Simulation summary

Q: What does r²SCAN+rVV10 give for Co₂NiPtCu₆ in Pm (remark: doubtful: it includes the strain energy of another functional's geometry)?
A: The excess enthalpy over a mechanical mixture of R3m CoNiCu₃ and R3m CoPtCu₃ is -22.64 meV per atom.